Simulation summary

[PET-OMAD-S+D3(BJ) (machine-learned potential)] GaAlAg2Te4 (space group I-4, No. 82): shear sound speed (polycrystalline) = 1.653 km s⁻¹, ΘD (elastic) = 180.6 K
[PBE+D3(BJ)] ordered ZrBr1.5Cl2.5 (space group P1, No. 1) (remark: doubtful): electron effective mass m* = 3.06 m0
[DFT-LDA] MoVB4 (space group Pmmm, No. 47), neutral vanadium-on-Mo antisite defect, 24-atom cell: DOS within ~0.4 eV of EF = 0.445 states/eV per atom
[DFT (PBE)] ReTi, (010) thin film, about 9 Å thick ({110} on the underlying cubic axes), with Hf for the outermost Ti: mean nearest-neighbour (NN) spacing = 2.651 angstrom, distance between the outermost atomic planes = 7.466 angstrom, first-neighbor distance from a substitutional site to the film's host atoms = 2.704 angstrom
[vdW-DF] SnCuAg2 (space group Pmn21, No. 31) (remark: doubtful: it includes the strain energy of another functional's geometry): enthalpy of formation = 0.20 eV/atom
[DFT-LDA] D1a Ni4Mo, (110) surface plane, 12.2 Å film: DOS within ~0.2 eV of EF = 1.084 states/eV per atom
[PBE+D3(BJ)] SnLi2N2 (space group P-3m1, No. 164), (10-11) surface plane, 5.0 Å film: ionisation energy = 3.23 eV
[DFT-LDA] AuIn2 (space group Fm-3m), (111) surface, 7.7 Å film (remark: doubtful: it includes the strain energy of another functional's geometry): surface energy σ = 0.75 J/m^2
[PBE+D2] ScYSi2O7 (space group C2, No. 5), N on the O site (site 4 of 4), 14.3% N: theoretical max. energy gap near EF = 2.795 eV, theoretical energy separation between the highest filled and lowest empty states = 1.186 eV
[DFT-LDA] SnGe3AsS2Cl (space group Pm, No. 6): mean atomic volume = 21.7 A^3/atom
[DFT (PBE)] ordered In1.5Al0.5O3 (space group Cm, No. 8): electron effective mass m* = 0.20 m0
[DFT (PBEsol)] wurtzite SiGe (space group P63mc), As substituting for Ge, 25% As (remark: doubtful): total magnetic moment per cell = 0.093 μ_B, largest atomic spin magnetic moment = 0.017 μ_B
[DFT (PBEsol)] SnSi7 (space group P3m1), neutral Sn vacancy, 32-atom cell, Sn-rich: E_form = 1.83 eV
[DFT (PBE)] NaRbH2O2 (space group Pm, No. 6), Ag on the Na site, 1 in 6: theoretical max. energy gap near EF = 2.436 eV, theoretical energy separation between the highest filled and lowest empty states = 2.436 eV
[DFT (PBEsol)] Ta2ScLaO8 (space group C222, No. 21): enthalpy of formation = -3.19 eV/atom
[r2SCAN+D3(BJ)-ATM] Al4ZnMgO8 (space group F-43m, No. 216) (remark: doubtful): hole effective mass mh* harmonically averaged over directions = 1.131 m0